Simulation summary

When LuYO3 [Pnma] is calculated with DFT-r2SCAN, the longest Lu–neighbour distance in the first coordination sphere is 2.268 Å.
When Ta3TiC2 [C2/m] is calculated with SCAN, the density of states within about 0.4 eV of the Fermi energy is 0.518 states/eV per atom.